First-principles data

Ga4PAs2Sb (P-42m)
functional: r2SCAN meta-GGA
average volume per atom: 23.5 A^3/atom

InGaPAs (P3m1), +1.6% biaxial strain in the (10-10) plane
functional: PET-OMAD-S (machine-learned potential)
remark: without LO-TO splitting
highest optical phonon frequency at Γ: 339 cm⁻¹